Computed values

La3Ag4Sn2Ge2(110) surface (C2/m), slab thickness = 19.4 Å by r2SCAN+SOC (remark: doubtful: it includes the strain energy of another functional's geometry) → E_surf 1.05 J/m²
HfGa2(100) surface (Cmmm), slab thickness = 3.9 Å by r2SCAN → computed electronic band gap 0.00 eV
VB (Pnma), neutral N interstitial, 32-atom cell, V-rich by HSE06 (remark: doubtful: it includes the strain energy of another functional's geometry) → E_form 2.35 eV
Ag5BiTe6 (C2/m), neutral Te-on-Ag antisite (site 1 of 3), 36-atom cell, from the pure elements by PET-OMat-S (machine-learned potential) → E_form 0.33 eV
Ti3TaNb2Ru6 (P-3m1), neutral vacancy on the ruthenium sublattice (next to 4 Nb and 4 Ti), 36-atom supercell by r2SCAN+SOC → D(E) averaged from about 0.4 eV below to about 0.4 eV above EF 0.772 states/eV per atom
4H-niobium(IV) selenide (P-6m2), substitutional hafnium on the niobium site (site 3 of 3), 1 of 12 replaced by PET-OMat-S (machine-learned potential) (remark: doubtful: it includes the strain energy of another functional's geometry) → energy of substitution -0.61 eV
hexagonal YGaO3 (P63cm), substitutional cadmium on the gallium site, 1 of 6 replaced by r2SCAN+rVV10 → computed largest spacing between adjacent energy levels near the Fermi level 3.171 eV, computed ε(lowest unoccupied) − ε(highest occupied) 0.362 eV
HfSn2Se6 (P-31m), two-dimensional structure, 1-layer-thick film by HSE12s → EA 5.63 eV